DFT results

Crystal & Space group & Case & Method & Substitutional energy [eV] \\
\hline
AlInGa2O6 & R3 & Sn substituting for Al, 1 in 4 & DFT (PBEsol) & 4.99 \\
ordered GaP$_{0.75}$As$_{0.25}$ & Amm2 & zinc incorporated on the gallium sublattice (Zn$_\text{Ga}$) (next to 2 As and 2 P), 1 of 16 replaced & DFT (PBEsol) & 0.80 \\